Calculated properties

compound, space group, system, functional, result
monoclinic La4Y2O9, C2/m, "(100) in-plane biaxial strain of -2.25%, no out-of-plane cell relaxation", r2SCAN, effective mass of electrons 1.30 m_e
hexagonal RbSn2AsBr2, P-6m2, applied [1-100]–[11-20] shear of +1.5%, PBEsol, average nearest-neighbour interatomic distance 3.103 angstrom; shortest bond length from As to its first coordination sphere 2.936 angstrom; distance from arsenic to the furthest atom in its first coordination sphere 2.953 angstrom